| Compound | Space group | System | Method | Result |
|---|---|---|---|---|
| ThTc2SiC | Cmcm | (112) facet | DFT-r2SCAN | specific surface energy 1.82 J m-2 |
| Cu2BeSiSe4 | I-4 | - | DFT-r2SCAN | K_0 76 GPa |